First-principles data

| compound | space group | functional | net magnetic moment μ [μB per atom] |
|---|---|---|---|
| ScNiAs₂ | I4/mmm, tetragonal | r2SCAN | 0.00 |
| Y₁₀RuCd₃ | P6₃/mmc, hexagonal | r2SCAN | 0.11 |
| C₁₀H₁₀Cl₆N₂Os | Ibam, orthorhombic | r²SCAN+rVV10 | 0.00 |
| Y3Fe7Ni2 | R-3m | r2SCAN | 1.33 |
| Fe₃Co₄ | R3̄m, rhombohedral | r2SCAN | 2.26 |
| TlUSe₃ | C2/m, monoclinic | r²SCAN+rVV10 | 0.00 |
| TlNi₂SbO₆ | R3, rhombohedral | r²SCAN+U | 0.00 |
| KNa2NpI6 | R3 | r²SCAN+rVV10 | 0.40 |
| ScZrMn₁₇ | P1, triclinic | r2SCAN | 0.00 |
| Sr₂LaY | P4mm, tetragonal | r2SCAN | 0.15 |
| ScTi₂Zn₃ | P4/mmm, tetragonal | r2SCAN | 0.00 |
| Fr₄Ag₃F₁₀ | I4/mmm, tetragonal | r2SCAN | 0.09 |